Computed values

A Cl atom (in Cl2P; bonded to P, and to Hf of the surface) of reacted PCl3 (split into Cl2P (on Hf and O) and Cl (on Hf)) on HfO2(-111) (monoclinic, hydroxylated, 2.3 terminal OH nm⁻² + 2.3 bridging OH nm⁻²) (coverage 0.76 × 10¹⁴ cm⁻²) was studied in r2SCAN on r2SCAN+rVV10 geometries (remark: other products may be lower), where its ground-state QTAIM charge of Cl equals -0.55 e, its Bader charge of Cl with the core hole (hole charge included) equals 0.07 e and its ΔN_Bader of the adsorbate (core-hole state minus ground state, overestimates charge transfer) equals 0.20.
the gas-phase protolysis TiF4 + PH3 → Ti(PH2)F3 + HF was studied in ωB97X-D3(BJ), where its length of the new titanium–phosphorus bond in the first reaction product equals 2.41 angstrom, its Mayer's bond order for the new titanium-phosphorus bond in the first-listed product equals 1.09, its q_Ti (Hirshfeld, product 1) equals 0.67 e, its r_H–F (new bond in product 2) equals 0.93 angstrom and its Mayer bond order between the newly bonded H and F atoms in the second product equals 0.97.
Within r2SCAN on r2SCAN+rVV10 geometries, an F atom (in C2F2; bonded to C; F-C 1.35 Å) of reacted hexafluorobutadiene (split into C2F3 (on N and Si), C2F2 (on N and Si) and F (on Si)) on beta-Si3N4 (0001) (clean surface) (coverage 0.67 × 10¹⁴ cm⁻²) (remark: the surface is metastable, as it has a lower form; other products may be lower) is found to have a ground-state QTAIM charge of F of -0.65 e, a Bader charge of F with the core hole (hole charge included) of 0.07 e and a ΔN_Bader of the adsorbate (core-hole state minus ground state, overestimates charge transfer) of 0.36.
Within DD-PBE0, interstitial O in amorphous In-Ga-Zn-O with an In:Ga:Zn atomic ratio of 1:3:2 (at a site where it rests at charge 0 as a peroxide ion, with O bonded to Ga at 1.88 Å, Zn at 2.05 Å, and O bonded to Zn at 2.13 Å, In at 2.21 Å, Fermi level at the conduction band minimum, against ½O2) (remark: a learned potential made the glass; not checked against measurements, and a related check on crystals missed; a single hole may be bound too weakly; one site in one model) is found to have a formation energy in charge state -1 of -0.27 eV.